DFT results

## Cd2STe [Cm]
DFT-r2SCAN results
lattice constant a: 16.24 Å
lattice constant b: 4.418 Å
lattice constant c: 7.578 Å

## Pd20Te7 [R-3], Co substituting for Pd (site 1 of 4), 1 in 20
DFT-r2SCAN results
lattice constant a: 11.91 Å
lattice constant c: 11.28 Å
mean distance from the doped site to its 10 nearest neighbours: 2.738 Å
change in volume per atom: -0.543 %

## ordered In<sub>0.5</sub>Ga<sub>0.5</sub>P<sub>0.75</sub>As<sub>0.25</sub> (010) [Cm, No. 8], t<sub>film</sub> = 8.1 Å
DFT-r2SCAN results
surface energy: 0.62 J/m²

## Ti<sub>2</sub>RhC [R-3m, No. 166]
DFT-r2SCAN results
lattice constant a: 2.991 Å
lattice constant c: 19.62 Å
density: 6.902 g/cm³
mean distance to the nearest neighbour: 2.254 Å
shortest distance between two atoms: 2.109 Å

## Fe3Co2Pt3Ni4 [Pm], neutral Ni vacancy (next to 2 Co, 4 Fe and 6 Ni), 24-atom cell
DFT-r2SCAN results
density of states within about 0.4 eV of the Fermi level: 0.620 states/eV per atom
spin polarisation near the Fermi level: -47.34 %
net spin moment of the cell: 32.92 μB
largest spin moment on one atom: 3.236 μB

## ordered Cd<sub>0.4</sub>Hg<sub>0.6</sub>S<sub>0.2</sub>Te<sub>0.8</sub> (010) [Cm, No. 8], t<sub>film</sub> = 6.8 Å
r²SCAN+D4 results
calculated smallest direct gap: 1.345 eV

## FeBi<sub>2</sub>F<sub>8</sub> (010) [C2/m, No. 12], t<sub>film</sub> = 7.3 Å
DFT-HSE06 results
mean distance to the nearest neighbour: 2.116 Å
distance between the film's outermost nuclei: 6.320 Å
shortest distance between two atoms: 1.973 Å

## ordered HgSn<sub>0.5</sub>Ge<sub>0.5</sub>As<sub>1.5</sub>P<sub>0.5</sub> [P1, No. 1]
BEEF-vdW results
energy of mixing from Hg2SnGeAs4 and Hg2SnGeP4 in the I-4 structure: 2.769 meV/atom

## Sc<sub>4</sub>Ru<sub>7</sub>Ge<sub>6</sub> [Im-3m, No. 229], substitutional Ir on the Ru site (6-fold site), substitution level 1/14
DFT-r2SCAN results
density of states within about 0.4 eV of the Fermi level: 0.676 states/eV per atom

## CoSe, substitutional S on the Se site in a sheet, substitution level 1/18
SOGGA results
work function: 4.35 eV

## Y<sub>5</sub>InAl<sub>2</sub> [Fmmm, No. 69]
HSEsol results
density of states within about 0.4 eV of the Fermi level: 0.698 states/eV per atom

## MoMnAs, thin (110)-oriented layer, around 8 Å in thickness, indices relative to the ordered structure's axes, outermost Mn exchanged for Ti
DFT-PBEsol results
mean distance to the nearest neighbour: 2.358 Å
height between the outermost atoms: 6.693 Å
distance from a replaced site to the nearest atom of the rest of the film: 2.465 Å

## Y<sub>8</sub>InSe<sub>4</sub> (101) [I4/m, No. 87], t<sub>film</sub> = 3.8 Å
DFT-HSE06 results
remark: doubtful: it includes the strain energy of another functional's geometry
surface energy: 0.97 J/m²

## Ni<sub>6</sub>In<sub>2</sub>C [Fm-3m, No. 225], neutral interstitial C, 36-atom supercell
DFT-r2SCAN results
density of states within about 0.4 eV of the Fermi level: 0.553 states/eV per atom

## Co<sub>3</sub>NiAl<sub>4</sub> [P4/mmm, No. 123], neutral Ni-site vacancy, 32-atom supercell
PBEsol+DMFT results
largest lasting moment of a d shell in the paramagnet: 0.213 μB
largest instantaneous moment of a d shell: 1.343 μB

## NaPoSe<sub>2</sub> (101) [I4<sub>1</sub>/amd, No. 141], t<sub>film</sub> = 10.7 Å
DFT-r2SCAN results
surface energy: 0.23 J/m²